Computed values

compound	system	method	remark	result
amorphous HfO2 with 6.7×10¹⁴ OH/cm²	reaction O-H* + Hf(NMe2)4 → O-Hf(NMe2)3* + HNMe2 (Hf(NMe2)4 = tetrakis(dimethylamido)hafnium) at a full inhibitor layer of butanethiol (bound by BuSH + OH* → C4H9S* + H2O; 3.3 per nm²), less one molecule per cell,, simulation cell cross-section 1.19 nm²	optB88-vdW//r²SCAN+rVV10	not checked against measurements; an unconfirmed saddle; one patch of a glass that a learned potential made	apparent activation energy relative to the separated reactants -1.25 eV; inhibitor-induced shift in transition-state energy (inhibited minus uninhibited surface, each at its best site) 0.77 eV
amorphous SiO2 with 4.1×10¹⁴ OH/cm²	reaction [C4H7O2]* + MoO2Cl2 → Cl* + [C4H7O2]MoO2Cl at a full inhibitor layer of butanoic acid (bound by nPrCOOH + OH* → C4H7O2* + H2O; 3.4 per nm²), simulation cell cross-section 1.45 nm²	optB88-vdW//r²SCAN+rVV10	not checked against measurements; one patch of a glass that a learned potential made; the slab has a lower form	apparent activation energy relative to the separated reactants 0.94 eV; Ea from the adsorbed state 1.84 eV; reaction energy before product desorption, relative to the separated reactants -0.58 eV; E(separated products) − E(separated reactants) 0.76 eV
bare W(110) slab	reaction [C2H5S]* + HfCl4 → Cl* + [C2H5S]HfCl3* at a full inhibitor layer of diethyl sulfide (bound by Et2S → C2H5S* + C2H5*; 2.7 per nm²), simulation cell cross-section 1.48 nm²	rev-vdW-DF2//r²SCAN+rVV10	not checked against measurements; an unconfirmed saddle	apparent activation energy relative to the separated reactants -0.41 eV
bare Ru(0001) slab	reaction [C2H4S2]H* + Ru(EtCp)2 → [C2H4S2]Ru(EtCp)* + EtCpH (Ru(EtCp)2 = bis(ethylcyclopentadienyl)ruthenium) at a full inhibitor layer of 1,2-ethanedithiol (bound by ethanedithiol → C2H5S2* + ½ H2; 3.2 per nm²), simulation cell cross-section 1.57 nm²	optB88-vdW//r²SCAN+rVV10	not checked against measurements	apparent activation energy relative to the separated reactants 0.99 eV; Ea from the adsorbed state 1.88 eV; reaction energy before product desorption, relative to the separated reactants 0.06 eV
amorphous Al2O3 with 7.2×10¹⁴ OH/cm²	reaction O-H* + AlMe2(OiPr) → O-AlMe2* + iPrOH (AlMe2(OiPr) = isopropoxodimethylaluminium) at a full inhibitor layer of (dimethylamino)trimethylsilane (bound by SiMe3(NMe2) + H* → SiC3H9* + C2H7N; 2.7 per nm²), less one molecule per cell,, simulation cell cross-section 1.11 nm²	r²SCAN+rVV10	not checked against measurements; one patch of a glass that a learned potential made; the slab has a lower form	apparent activation energy relative to the separated reactants -2.37 eV; Ea from the adsorbed state 0.03 eV; inhibitor-induced shift in transition-state energy (inhibited minus uninhibited surface, each at its best site) 0.04 eV; reaction energy before product desorption, relative to the separated reactants -2.40 eV; E(separated products) − E(separated reactants) -1.62 eV
amorphous Si3N4 with 4.3 NH2 and 4.3 NH per nm²	reaction [C5H7O2]* + Ru(EtCp)2 → EtCp* + [C5H7O2]Ru(EtCp) (Ru(EtCp)2 = bis(ethylcyclopentadienyl)ruthenium) at a full inhibitor layer of acetylacetone (enol) (bound by Hacac + NH2* → C5H7O2* + NH3; 3.4 per nm²), 1.16 nm² cell	rev-vdW-DF2//r²SCAN+rVV10	not checked against measurements; from a constrained structure, not a true saddle; its edge-sharing tetrahedra may be unusually reactive; one patch of a glass that a learned potential made; the slab has a lower form	apparent activation energy relative to the separated reactants 6.96 eV; Ea from the adsorbed state 7.63 eV
pristine TiN(100)	reaction Mo(PhEt)2 → C16H19Mo* + H* (by C-H scission, on the surface's metal atoms; Mo(PhEt)2 = bis(ethylbenzene)molybdenum) at a full inhibitor layer of butanethiol (bound by BuSH → C4H9S* + ½ H2; 5.6 per nm²), less one molecule per cell,, simulation cell cross-section 1.78 nm²	rev-vdW-DF2//r²SCAN+rVV10	not checked against measurements; a structure isn't fully relaxed; from a constrained structure, not a true saddle; the reference layer relaxed to a lower form	apparent activation energy relative to the separated reactants 3.02 eV; inhibitor-induced shift in transition-state energy (inhibited minus uninhibited surface, each at its best site) 2.83 eV
organosilicate glass (SiCOH) with one methyl group to three Si (modelled as Si30C10O55H30)	reaction Si-O + NH3 → Si-NH2 + H-O of one molecule with one Si-O bond, at one 1.61 Å bond picked as typical, with the attacked Si bonded to 4 O, and the leaving O to 2 Si at an angle of 132° to the bond	rev-vdW-DF2 on r²SCAN+rVV10 geometries	barely checked against measurements; the glass is a bond-switching model; probably about 0.2 eV too low, to judge by coupled cluster on molecules	energy of the activated complex relative to the free gas and the bare glass 1.51 eV; activation energy relative to the molecule's lowest-energy state next to the bond 1.82 eV